Calculated properties

rev-vdW-DF2 on r²SCAN+rVV10 geometries run on borophosphosilicate glass with three B and two P to 14 Si (modelled as Si28B6P4O75), reaction P-O + CH3OH → P-OCH3 + H-O of one molecule with one P-O bond, mean over 3 typical bonds (remark: the same calculation in r2SCAN+rVV10 missed its lab check on reaction energies; the glass is a bond-switching model) finished: reaction energy relative to the gas-phase molecule and the pristine glass (negative = exothermic) = 0.11 eV